First-principles data

non-crystalline In–Ga–Zn oxide with [In]:[Ga]:[Zn] = 2:2:1, In atom (bonded to 6 O; 2.60 Å from the defect) at interstitial H (charge -1; as a hydroxyl; nearest metals Ga at 2.3 Å, In at 2.6 Å, In at 2.7 Å, Ga at 2.7 Å and In at 2.9 Å) by LAK on r2SCAN geometries (remark: such values missed their lab check, which had only other elements; a learned potential made the glass; the structure isn't a minimum in HSE06; metals trap two of the electrons, and in HSE06 such forms are almost never as stable as charge +1; the sign means little, as η is near 1) → indium-115 quadrupolar coupling C_Q -183 MHz
reduced-density amorphous InGaZnO4 (ρ = 5.53 g cm⁻³), In atom (bonded to 6 O at 2.11 to 2.23 Å), quenched, defect-free, sample ID 3 by DFT-r2SCAN (remark: such values missed their lab check, which had only other elements; a learned potential made the glass) → indium-115 quadrupolar coupling C_Q 197 MHz, quadrupolar asymmetry parameter ηQ 0.51
non-crystalline In–Ga–Zn oxide with [In]:[Ga]:[Zn] = 4:2:3, In atom (bonded to 5 O and 1 H; to 6 O without the defect; 2.05 Å from the defect) at an O vacancy holding one H (charge +1; as H on metal; the missing O was bonded to 3 In; nearest metals In at 2.0 Å, In at 2.2 Å, In at 2.2 Å, Ga at 3.0 Å and Zn at 3.1 Å) by LAK on r2SCAN geometries (remark: such values missed their lab check, which had only other elements; a learned potential made the glass) → indium-115 quadrupolar coupling C_Q -288 MHz
amorphous In-Ga-Zn oxide (In:Ga:Zn = 1:3:6), In atom (bonded to 5 O; 3.81 Å from the defect) at an O vacancy holding one H (charge -1; as H on metal; the missing O was bonded to 1 Ga and 3 Zn; nearest metals Zn at 1.4 Å, Zn at 1.4 Å, Zn at 1.6 Å, Zn at 3.4 Å and Zn at 3.4 Å) by HSE06 on r2SCAN geometries (remark: such values missed their lab check, which had only other elements; a learned potential made the glass; metals trap two of the electrons, and in HSE06 such forms are almost never as stable as charge +1) → indium-115 quadrupolar coupling C_Q 227 MHz
amorphous ternary oxide containing indium and zinc in a mole ratio of 1 to 1, In atom (neighbours O at 2.01, 2.08, 2.27 and 2.28 Å; H at 1.87 Å; nearest metal Zn at 2.99 Å; 1.87 Å from the defect) at an O vacancy holding one H (charge +1; as H on metal; the missing O was bonded to 4 In; nearest metals In at 2.1 Å, In at 2.2 Å, In at 2.2 Å, In at 2.4 Å and Zn at 3.5 Å) by HSE06 on r2SCAN geometries (remark: such values missed their lab check, which had only other elements; a learned potential made the glass; the sign means little, as η is near 1) → indium-115 quadrupolar coupling C_Q -254 MHz, quadrupolar asymmetry parameter ηQ 0.90
non-crystalline In–Ga–Zn oxide with [In]:[Ga]:[Zn] = 2:1:1, In atom (with a share of the trapped electrons; neighbours O at 2.15, 2.18, 2.19, 2.22 and 2.33 Å; nearest metal Ga at 3.06 Å; 2.11 Å from the defect) at an O vacancy (charge 0; the missing O was bonded to 2 In and 2 Zn; nearest metals Zn at 1.6 Å, Zn at 1.9 Å, In at 2.1 Å, In at 2.5 Å and Ga at 3.4 Å) by LAK on r2SCAN geometries (remark: such values missed their lab check, which had only other elements; a learned potential made the glass; the sign means little, as η is near 1) → indium-115 quadrupolar coupling C_Q 175 MHz, quadrupolar asymmetry parameter ηQ 0.95
amorphous ternary oxide containing indium and gallium in a mole ratio of 3 to 1, In atom (bonded to 6 O; 2.79 Å from the defect) at interstitial H (charge +1; as a hydroxyl; nearest metals In at 2.6 Å, In at 2.7 Å, In at 2.8 Å, Ga at 2.9 Å and In at 3.5 Å) by LAK on r2SCAN geometries (remark: such values missed their lab check, which had only other elements; a learned potential made the glass) → indium-115 quadrupolar coupling C_Q -181 MHz
non-crystalline In–Ga–Zn oxide with [In]:[Ga]:[Zn] = 3:1:1, In atom (bonded to 5 O; to 6 O without the defect; 3.02 Å from the defect) at an O vacancy (charge +2; the missing O was bonded to 2 In and 2 Zn; nearest metals In at 2.0 Å, Zn at 2.3 Å, Zn at 2.3 Å, In at 3.0 Å and Zn at 3.4 Å) by LAK on r2SCAN geometries (remark: such values missed their lab check, which had only other elements; a learned potential made the glass; includes a lasting rearrangement of the glass) → indium-115 quadrupolar coupling C_Q -107 MHz
amorphous In-Ga-Zn oxide (In:Ga:Zn = 2:1:3), In atom (bonded to 5 O; 3.81 Å from the defect) at interstitial H (charge -1; as a hydroxyl; nearest metals Zn at 2.5 Å, Zn at 2.6 Å, In at 2.7 Å, In at 2.9 Å and Zn at 2.9 Å) by LAK on r2SCAN geometries (remark: such values missed their lab check, which had only other elements; a learned potential made the glass; it may ionize in a larger cell; metals trap two of the electrons, and in HSE06 such forms are almost never as stable as charge +1) → indium-115 quadrupolar coupling C_Q 180 MHz
amorphous In-Ga-Zn oxide (In:Ga:Zn = 4:1:1), In atom (bonded to 5 O; 3.63 Å from the defect) at an O vacancy (charge 0; the missing O was bonded to 4 In; nearest metals In at 1.7 Å, In at 1.9 Å, In at 2.4 Å, In at 2.7 Å and In at 3.5 Å) by LAK on r2SCAN geometries (remark: such values missed their lab check, which had only other elements; a learned potential made the glass) → indium-115 quadrupolar coupling C_Q 321 MHz
amorphous ternary oxide containing indium and gallium in a mole ratio of 1 to 1, In atom (bonded to 5 O at 2.06 to 2.17 Å), quenched, defect-free, sample ID 1 by r2SCAN with semicore states (remark: such values missed their lab check, which had only other elements; a learned potential made the glass; the sign means little, as η is near 1) → indium-115 quadrupolar coupling C_Q 239 MHz
In2O3 in the amorphous phase, In atom (bonded to 5 O at 2.08 to 2.23 Å) (the lower in coupling of 2 such), quenched, defect-free, sample ID 4 by r2SCAN with semicore states (remark: such values missed their lab check, which had only other elements; a learned potential made the glass; the sign means little, as η is near 1) → indium-115 quadrupolar coupling C_Q -113 MHz
non-crystalline In–Ga–Zn oxide with [In]:[Ga]:[Zn] = 10:1:1, In atom (bonded to 6 O; 2.70 Å from the defect) at interstitial H (charge -1; as a hydroxyl; nearest metals In at 2.4 Å, In at 2.5 Å, In at 2.6 Å, In at 2.7 Å and In at 2.9 Å) by LAK on r2SCAN geometries (remark: such values missed their lab check, which had only other elements; a learned potential made the glass; the structure isn't a minimum in HSE06; it may ionize in a larger cell; metals trap two of the electrons, and in HSE06 such forms are almost never as stable as charge +1; includes a lasting rearrangement of the glass) → indium-115 quadrupolar coupling C_Q 155 MHz
non-crystalline In–Ga–Zn oxide with [In]:[Ga]:[Zn] = 3:1:2, In atom (bonded to 5 O; to 6 O without the defect; 3.42 Å from the defect) at interstitial H (charge +1; as a hydroxyl; nearest metals In at 2.6 Å, In at 2.6 Å, In at 2.7 Å, Ga at 2.8 Å and Ga at 2.9 Å) by LAK on r2SCAN geometries (remark: such values missed their lab check, which had only other elements; a learned potential made the glass) → indium-115 quadrupolar coupling C_Q 219 MHz
amorphous ternary oxide containing indium and zinc in a mole ratio of 1 to 2, In atom (bonded to 5 O at 2.08 to 2.18 Å), quenched, defect-free, sample ID 2 by r2SCAN with semicore states (remark: such values missed their lab check, which had only other elements; a learned potential made the glass) → indium-115 quadrupolar coupling C_Q 153 MHz
non-crystalline In–Ga–Zn oxide with [In]:[Ga]:[Zn] = 1:4:1, In atom (bonded to 6 O at 2.01 to 2.39 Å), quenched, defect-free, sample ID 1 by r2SCAN with semicore states (remark: such values missed their lab check, which had only other elements; a learned potential made the glass) → indium-115 quadrupolar coupling C_Q -335 MHz
non-crystalline In–Ga–Zn oxide with [In]:[Ga]:[Zn] = 5:1:6, In atom (bonded to 5 O; 2.59 Å from the defect) at an O vacancy holding two H (charge +2; as one H on metal and a hydroxyl; the missing O was bonded to 3 In; nearest metals In at 2.0 Å, In at 2.3 Å, In at 2.6 Å, In at 2.9 Å and In at 3.3 Å) by LAK on r2SCAN geometries (remark: such values missed their lab check, which had only other elements; a learned potential made the glass; the sign means little, as η is near 1) → indium-115 quadrupolar coupling C_Q 152 MHz
non-crystalline In–Ga–Zn oxide with [In]:[Ga]:[Zn] = 1:3:2, In atom (bonded to 5 O at 2.08 to 2.30 Å), quenched, defect-free, sample ID 7 by DFT-r2SCAN (remark: such values missed their lab check, which had only other elements; a learned potential made the glass) → indium-115 quadrupolar coupling C_Q 172 MHz, quadrupolar asymmetry parameter ηQ 0.72